Simulation summary

compound	symmetry	theory	result
Sc₆MgNi₂	Immm	r2SCAN	number of electrons in occupied 3d states per Sc atom 1.9; occupied Sc 3d band centre relative to EF -1.22 eV; number of electrons in occupied 3d states per Ni atom 8.9; occupied Ni 3d band centre relative to EF -2.27 eV
C₄H₁₀Cl₂S₂Zn	P2₁/c	r²SCAN+rVV10	number of electrons in occupied 3p states per Cl atom 5.7; centre of gravity of the occupied Cl 3p states with respect to the top of the valence band -1.31 eV
Na₃Sn₂ClF₆	R-3c	r2SCAN	number of electrons in occupied 2p states per F atom 5.7; centre of gravity of the occupied F 2p states with respect to the top of the valence band -3.84 eV
SrTaSbO6	P-31c	r2SCAN	number of electrons in occupied 2p states per O atom 5.0; centre of gravity of the occupied O 2p states with respect to the top of the valence band -1.72 eV
gibbsite (aluminum hydroxide)	-	r²SCAN+rVV10	number of electrons in occupied 3p states per Al atom 0.7; centre of gravity of the occupied Al 3p states with respect to the top of the valence band -3.89 eV; number of electrons in occupied 2p states per O atom 5.1; centre of gravity of the occupied O 2p states with respect to the top of the valence band -2.76 eV; number of electrons in occupied 1s states per H atom 0.3; centre of gravity of the occupied H 1s states with respect to the top of the valence band -5.66 eV
Ba₇Ti(BO₃)₆	R-3	r2SCAN	number of electrons in occupied 5p states per Ba atom 5.9; centre of gravity of the occupied Ba 5p states with respect to the top of the valence band -10.45 eV; number of electrons in occupied 3d states per Ti atom 2.0; centre of gravity of the occupied Ti 3d states with respect to the top of the valence band -3.82 eV; number of electrons in occupied 2p states per B atom 1.1; centre of gravity of the occupied B 2p states with respect to the top of the valence band -3.90 eV
FePd₉Sb₂	P4/mmm	r2SCAN	number of electrons in occupied 5p states per Sb atom 3.1; occupied Sb 5p band centre relative to EF -5.00 eV
Sc₂Nb₃Ge₄	Pnma	r2SCAN	number of electrons in occupied 3d states per Sc atom 1.9; occupied Sc 3d band centre relative to EF -1.88 eV; number of electrons in occupied 4d states per Nb atom 4.4; occupied Nb 4d band centre relative to EF -2.18 eV; number of electrons in occupied 4s states per Ge atom 1.3; occupied Ge 4s band centre relative to EF -9.12 eV